* tetragonal perovskite PbTiO3, Tl substitutional on Pb (Tl_Pb): DD-RSH-CAM ε(+/−) − E_v 1.02 eV, E_c − ε(+/−) 2.83 eV
* CdInAsS in R3m, H in an interstitial position (H_i): DFT-HSE06 ε(+/0) − E_v 0.91 eV, E_c − ε(+/0) 0.00 eV
* Hf2ON2 in P1, Al substitutional on Hf (Al_Hf), site 1a at 0.3 0.04 0.75: DFT-HSE06 (remark: further charges may be stable) ε(0/−) − E_v 0.44 eV, E_c − ε(0/−) 2.72 eV
* Ca5SeS4 in C2/m, Cl on S's site, site 4i at 0.4 0 0.1: DFT-HSE06 ε(+/0) − E_v 3.18 eV, E_c − ε(+/0) 0.05 eV
* Ag2ZnO4 in I41/a, O vacancy: DFT-HSE06 (remark: The perfect crystal gains by a distortion that a defect or a carrier set off in another calculation, so it is probably unstable at 0 K, and these numbers are for the undistorted form) ε(2+/+) − E_v 0.54 eV, E_c − ε(2+/+) 1.64 eV, ε(+/0) − E_v 0.95 eV, E_c − ε(+/0) 1.23 eV, ε(0/−) − E_v 1.20 eV, E_c − ε(0/−) 0.98 eV
* AgCu2TaSe4 in P-42m, F substitutional on Se (F_Se): r2SCAN+rVV10 with HSE06 band edges ε(+/0) − E_v 1.46 eV, E_c − ε(+/0) 0.85 eV, ε(0/−) − E_v 1.61 eV, E_c − ε(0/−) 0.70 eV
* sinoite (Si2N2O), Al substitutional on Si (Al_Si): DFT-HSE06 ε(+/0) − E_v 0.05 eV, E_c − ε(+/0) 6.55 eV, ε(0/−) − E_v 0.78 eV, E_c − ε(0/−) 5.83 eV
* alpha-quartz SiO2 in P3221, B-Al pair (B_Si–Al_Si): PBE0 (remark: the host may rearrange around Al_Si–B_Si(+1); the host may rearrange around Al_Si–B_Si(0)) ε(+/0) − E_v 0.56 eV